First-principles data

| Formula | Space group | System | Functional | Remark | Result |
|---|---|---|---|---|---|
| Li₄ICl₃ | Pm-3m, No. 221 | - | PET-OMAD-S (machine-learned potential) | - | volume 19.1 Å³/atom |
| PbCdS2 | Pmn21 | Bi substituting for Pb, 25% Bi | r2SCAN | - | computed maximum bandgap in the neighbourhood of the Fermi energy 0.963 eV; computed E_gap (HOMO-LUMO) 0.000 eV |
| calcite-type FeBO₃ | - | manganese replacing iron, 1-in-8 replacement | PBEsol | - | length of lattice vector a 4.601 Å; c 14.31 Å; average of the 6 shortest interatomic distances from the doping site 1.935 Å; ΔV/V (per-atom volumes) -0.570 % |
| Hf₂Zr₃CN₄ | Cm, No. 8 | - | optB88-vdW | - | mean density of states in a window of roughly ±0.4 eV centred on E_F 0.297 states/eV per atom |
| Al₄Se₃S | P3m1, No. 156 | neutral interstitial copper, simulation box of 32 atoms | PBE+D3(BJ) | doubtful | net spin magnetic moment per cell 0.337 μ_B; maximum site-projected spin moment 0.023 μ_B |
| Ru₄RhCoAl₆ | P4mm, No. 99 | - | MACE-MPA-0 (machine-learned potential) | - | elastic stiffness coefficient c44 124.7 GPa; Poisson's ratio (Voigt–Reuss–Hill average) 0.235 |
| Y₂Sc₆AlGaN₁₀ | P1, No. 1 | - | SevenNet-l3i5 (machine-learned potential) | - | bulk modulus B_0 181 GPa |
| FeNiHfTiO₆ | R3, No. 146 | - | PBE | - | net magnetization 0.44 μB/atom |